{"compound": "clean (10-10) facet of Ru", "system": "MoCl5 adsorbed on a full inhibitor layer of (dimethylamino)trimethylsilane (bound by SiMe3(NMe2) → SiC5H14N* + ½ H2; 2.2 per nm²), less one molecule per cell,, 0.92 nm² of surface per supercell", "method": "r2SCAN+rVV10", "remark": "r2SCAN+rVV10's magnetism here may be an artefact; the inhibitors move aside, over an unknown barrier", "minimum Mo(molecule)–Ru(surface) distance [Å]": 2.65, "vertical position of the precursor's Mo atom relative to the topmost non-hydrogen atom of the unperturbed layer, positive above [Å]": -3.1, "total Bader charge of the adsorbed molecule [e]": -1.23}